| formula | space group | case | method | remark | result |
|---|---|---|---|---|---|
| Ni2Ru3 | R-3m | on the lattice of Ni2Cu3 | r2SCAN | - | density of electronic states g(E) within roughly 0.2 eV on either side of the Fermi level 1.184 states/eV per atom |
| Ta4Nb4MnFe | Cmmm | +2.4% uniaxial strain along [010], other dimensions held | PBEsol | - | softest optical mode frequency at q = 0 (negative if unstable) 74.62 cm^-1 |
| ordered Sn0.1Ge0.9 | R3m | - | GFN1-xTB (tight binding) | - | density of electronic states g(E) within roughly 0.2 eV on either side of the Fermi level 0.053 states/eV per atom |
| HfCuZn6 | P4/mmm | - | SevenNet-0 (machine-learned potential) | doubtful: it relaxed to a cell whose proportions differ from the given one's by over 8% | formation enthalpy -0.1 eV atom⁻¹ |
| FeMn3B2 | Fmm2 | - | PBEsol | - | bulk modulus B 347 GPa |
| CuAgGeS2Te | Cm | - | r2SCANh | - | average volume per atom 23 Å³/atom |
| GeHfO3 | R3m | - | r2SCAN | - | hole effective mass (harmonic mean over directions) 1.480 m_e; GH 50.57 GPa; E_Hill 134.7 GPa; stiffness matrix element C11 264.7 GPa; stiffness matrix element C12 149.4 GPa |
| NiInSn | Ima2 | - | r2SCAN | - | softest optical mode frequency at q = 0 (negative if unstable) 90.07 cm^-1 |
| Rb2HgSe2 | I4/mmm | - | LDA | doubtful: it includes the strain energy of another functional's geometry | formation enthalpy -0.8 eV atom⁻¹ |
| Cr3ReFe2Al2 | Fmmm | - | PBEsol | - | bulk modulus B 250 GPa |
| Gd2In | P63/mmc | - | r2SCAN | - | net magnetic moment μ 5.1 μB/atom |
| Ga2STe2 | Imm2 | - | LDA | - | direction-averaged optical dielectric constant 9.017; isotropically averaged refractive index n(λ → ∞) 3.003 |
| InAl2As3 | Imm2 | -2.4% biaxial strain in the (001) plane | WC | - | calculated Eg 1.0 eV |
| PtNO2F6 | Cmmm | at 1.5 GPa | r2SCAN+D3(BJ) | - | density of electronic states g(E) within roughly 0.2 eV on either side of the Fermi level 0.533 states/eV per atom; spin polarization near the Fermi level -93.96 %; largest single-site spin moment (m_max) 0.416 Bohr magnetons |
| C49 ZrSi2 | - | -3% biaxial strain in the (001) plane, other dimensions held | r2SCAN | - | density of electronic states g(E) within roughly 0.2 eV on either side of the Fermi level 0.175 states/eV per atom; strain energy 29.65 meV atom⁻¹; average in-plane normal stress (+ tensile, − compressive) -10.18 GPa |
| KGaSiSeS3 | P1 | - | PBEsol | - | Debye temperature from elastic constants 200.2 K |
| CrAsS4 | C2/m | - | HSE06 | - | net magnetic moment μ 0.5 μB/atom |
| Sc2Te | I4/mmm | - | PBEsol | - | formation enthalpy -0.9 eV atom⁻¹ |
| ScTi2Fe3 | P4/mmm | - | HSE06 | - | density of electronic states g(E) within roughly 0.4 eV on either side of the Fermi level 0.289 states/eV per atom |
| Zr4NiSn | I422 | - | HSE06 | - | calculated Eg 0.0 eV |
| Ba2ZrGeO6 | Fm-3m | - | vdW-DF-cx | - | average volume per atom 13 Å³/atom |
| ScInS2 | R3m | -3.6% biaxial strain in the (0001) plane | HSE06 | - | calculated smallest direct gap 1.976 eV; strain energy 21.77 meV atom⁻¹; average in-plane normal stress (+ tensile, − compressive) -4.455 GPa |
| NbCoGa2 | P4/mmm | -3% uniaxial strain along [100] | HSE12s | doubtful | average volume per atom 15 Å³/atom |
| Zn8Al | I4/mmm | - | PBEsol+D3(BJ) | - | calculated Eg 0.0 eV |